## the reaction SiBr* → Br* + Si* on Si-terminated TiSi(210) (axes b < c < a)
harmonic transition-state theory on optB88-vdW//rev-vdW-DF2 results
remark: the same calculation in rev-vdW-DF2 missed its lab check on barriers
log10 of the forward rate constant in s⁻¹ at 200 °C: 11.8
log10 of the forward rate constant in s⁻¹ at 300 °C: 12.0
log10 of the forward rate constant in s⁻¹ at 400 °C: 12.1
log10(k_rev/s⁻¹) at 300 °C, per site at unit coverages: 9.5

## reaction Mo((CH3)3CN)2(N(CH3)2)2* + O* → Mo((CH3)3CN)2(CH3NCH2)(N(CH3)2)* + OH* on Mo(110)
harmonic transition-state theory on RPBE//rev-vdW-DF2 results
log10 of the site-normalized forward rate constant in s⁻¹ at unit coverages, 200 °C: -2.3
log10 of the site-normalized forward rate constant in s⁻¹ at unit coverages, 300 °C: 0.4
log10 of the site-normalized forward rate constant in s⁻¹ at unit coverages, 400 °C: 2.2
log10(k_rev/s⁻¹) at 300 °C, per site at unit coverages: -0.9

## the reaction CH3OH* + F* → CH3O* + HF* on Ir(211)
harmonic transition-state theory on RPBE//rev-vdW-DF2 results
remark: the saddle is mainly another motion than the bond's breaking
log10 of the site-normalized forward rate constant in s⁻¹ at unit coverages, 200 °C: 9.3
log10 of the site-normalized forward rate constant in s⁻¹ at unit coverages, 300 °C: 9.7
log10 of the site-normalized forward rate constant in s⁻¹ at unit coverages, 400 °C: 9.9
log10(k_rev/s⁻¹) at 300 °C, per site at unit coverages: 8.9

## reaction Ru(CH2)Cp(CO)2* → RuCp(CO)2* + CH2* on Ru(0001)
harmonic transition-state theory on optB88-vdW//rev-vdW-DF2 results
remark: the same calculation in rev-vdW-DF2 missed its lab check on barriers
log10 of the forward rate constant in s⁻¹ at 200 °C: 12.6
log10 of the forward rate constant in s⁻¹ at 300 °C: 12.7
log10 of the forward rate constant in s⁻¹ at 400 °C: 12.7
log10(k_rev/s⁻¹) at 300 °C, per site at unit coverages: 5.2

## reaction Sc(CH3NC(CH3)NCH2)(Me-amd)2* → Sc(Me-amd)2* + CH3NC(CH3)NCH2* on Al/Sc-terminated Al3Sc(111), Me-amd: N,N'-dimethylacetamidinate
harmonic transition-state theory on r2SCAN+rVV10//rev-vdW-DF2 results
remark: the same calculation in rev-vdW-DF2 missed its lab check on barriers; the barrier may be too low, as DFT didn't follow the whole path
log10 of the forward rate constant in s⁻¹ at 200 °C: 6.5
log10 of the forward rate constant in s⁻¹ at 300 °C: 7.6
log10 of the forward rate constant in s⁻¹ at 400 °C: 8.3
log10(k_rev/s⁻¹) at 300 °C, per site at unit coverages: 3.8

## elementary step Mo(NH3)Br4* → Mo(NH2)Br4* + H* on β-Mo2N(001) (Mo/N termination)
harmonic transition-state theory on optB88-vdW//rev-vdW-DF2 results
remark: the same calculation in rev-vdW-DF2 missed its lab check on barriers
log10 of the forward rate constant in s⁻¹ at 200 °C: 0.5
log10 of the forward rate constant in s⁻¹ at 300 °C: 2.5
log10 of the forward rate constant in s⁻¹ at 400 °C: 4.0
log10(k_rev/s⁻¹) at 300 °C, per site at unit coverages: 0.0

## surface reaction Mo(OH)* + H* → Mo* + H2O* on the Si-terminated tetragonal MoSi2(112) surface
harmonic transition-state theory on rev-vdW-DF2 results
remark: this method missed its lab check on barriers; the saddle is only one stage's, and another may be higher; DFT didn't follow the whole path
log10 of the site-normalized forward rate constant in s⁻¹ at unit coverages, 200 °C: -5.0
log10 of the site-normalized forward rate constant in s⁻¹ at unit coverages, 300 °C: -1.9
log10 of the site-normalized forward rate constant in s⁻¹ at unit coverages, 400 °C: 0.2
log10(k_rev/s⁻¹) at 300 °C, per site at unit coverages: 12.9

## elementary step Ti(HCl)(NH2)Cl* → Ti(NH2)Cl* + HCl* on TiN(100) with mixed N/Ti termination
harmonic transition-state theory on rev-vdW-DF2 results
remark: this method missed its lab check on barriers; freeing the products takes more than this barrier; a reactant or product has no intact minimum; further bonds break past the saddle
log10 of the forward rate constant in s⁻¹ at 200 °C: 12.2
log10 of the forward rate constant in s⁻¹ at 300 °C: 12.3
log10 of the forward rate constant in s⁻¹ at 400 °C: 12.3